Task: estimate the LC-ωPBE-D3(BJ)/SMD//B3LYP-D4 result for the attack of two HF molecules in water that cleaves the Sn–O bond of Sn(OH)3-OSn(OH)3 (a molecular model of SnO2) (3 further explicit waters, etchant at 1 mol/L, its parts already together, a path on which the metal first binds the new group) (remark: this method missed its lab check; includes the metal's uptake of water; the metal may hold too few waters; forms with a further bridge, which can be much lower, were left out).
Answer: Gibbs energy of the product complex relative to the separated reactants (25 °C) -129.8 kJ/mol

Q: What does HSE06 on r2SCAN geometries give for an O atom (bonded to 4 In and 1 Zn; to 3 In and 1 Zn without the defect; 3.10 Å from the defect) at an O vacancy (charge 0; the missing O was bonded to 3 In and 1 Zn; nearest metals In at 1.6 Å, Zn at 1.8 Å, In at 2.0 Å, In at 2.9 Å and In at 3.7 Å) in a-In-Zn-O (cation ratio In:Zn = 2:1) (remark: such values missed their lab check; a learned potential made the glass; includes a lasting rearrangement of the glass)?
A: The quadrupole coupling C_Q of ¹⁷O is 1.31 MHz.

Q: What does r2SCAN+rVV10 give for the reaction O-H* + Si(OMe)4 → O-Si(OMe)3* + MeOH (first ligand exchange) on α-cristobalite SiO2(101) with 4.9 single silanols per nm² (1.63 nm² cell) (remark: not checked against measurements)?
A: The adsorption energy before reaction (negative if bound) is -1.12 eV, the reaction energy (from the separated reactants to the separated products) is -0.70 eV, the reaction energy (from the separated reactants to the separated products, at the best site found) is -0.87 eV, the reaction energy (from the separated reactants to the adsorbed products, before desorption) is -0.96 eV and the desorption energy of the gaseous product is 0.26 eV.

Q: What does r2SCAN+rVV10 give for S-adsorbed Rh(100) (θ = 13.9 S/nm², initially adsorbate-free surface) (1.15 nm² cell) (remark: a rebuilt layer, which a real surface needn't reach; its electronic state is in doubt; r2SCAN+rVV10's magnetism here may be an artefact)?
A: The mean Bader charge before the modification (surface Rh bonded to 2 S of the added atoms) is 0.05 e, the mean Bader charge after the modification (surface Rh bonded to 2 S of the added atoms) is 0.10 e, the mean length of the intact back bonds to Rh before the modification (surface Rh bonded to 2 S of the added atoms) is 2.681 Å and the mean length of the intact back bonds to Rh after the modification (surface Rh bonded to 2 S of the added atoms) is 2.711 Å.

Task: estimate the HSE result for an interstitial hydrogen atom adjacent to a missing oxygen atom in ordered Hf0.5Zr0.5O2 (space group Pc, no. 7) (on the O site with 2 Hf + 1 Zr neighbours at a mean 2.11 Å, net spin 1 μB at charge +2 and 0 μB at charge +1, in a metastable form at charge +1) (remark: one charge is never the lowest (negative U); the pair isn't bound at some charges).
Answer: mass-weighted displacement ΔQ between the charge states (+2/+1) 2.92 amu^½ Å and largest displacement of an atom between the charge states (+2/+1) 0.13 Å

Task: estimate the PBEsol on r2SCAN geometries result for interstitial Cl (2.2 Å into the amorphous Al2O3 from the electrode's outer plane; nearest its centre are Cl at 0.0 Å, Al at 2.2 Å and Mo at 2.5 Å) in a stack of Mo(110)/amorphous Al2O3/Mo(110) with an excess of 6.2 O atoms nm⁻² (remark: atoms' shifts narrowly missed their lab check; one small model of the interface; the stack has a lower, rebuilt form; includes a wider rearrangement of the stack).
Answer: initial-state O 1s binding-energy shift caused by the defect (one atom 2.8 Å from the defect's centre, the higher in value of 2 sorts there) -0.04 eV, initial-state O 1s binding-energy shift caused by the defect (one atom 2.9 Å from the defect's centre) -0.31 eV, initial-state Al 2p binding-energy shift caused by the defect (one atom 2.9 Å from the defect's centre) -0.18 eV, initial-state O 1s binding-energy shift caused by the defect (one atom 3.0 Å from the defect's centre, the lower in value of 2 sorts there) -0.18 eV, initial-state O 1s binding-energy shift caused by the defect (one atom 3.0 Å from the defect's centre, the higher in value of 2 sorts there) 0.00 eV and initial-state Mo 3d binding-energy shift caused by the defect (one atom 3.1 Å from the defect's centre) -0.14 eV

Task: estimate the transition-state theory on PBEsol result for an isolated W adatom on Ru(0001) whose top layer contains Zn at a fraction of 1/4 (remark: not checked against measurements; the added element's arrangement is assumed).
Answer: rate per path of hopping in the easiest direction (25 °C) 8e-19 s⁻¹, rate per path of hopping in the easiest direction (100 °C) 1.1e-12 s⁻¹, rate per path of hopping in the easiest direction (250 °C) 1.1e-05 s⁻¹ and rate per path of hopping in the easiest direction (400 °C) 0.084 s⁻¹

Task: estimate the r2SCAN+rVV10 result for the polar Pca2₁ phase of Hf0.5Zr0.5O2 with 9.38 cat.% Y and 9.38 cat.% V (stress-free, one quasi-random Hf13Zr13Y3V3O64 cell, uniform polarization reversal with oxygen crossing the cation planes, through Pbcm) (remark: the polar phase is strongly distorted).
Answer: volume per cation site (at the transition state) 32.77 Å³ and computed band gap (at the transition state) 2.04 eV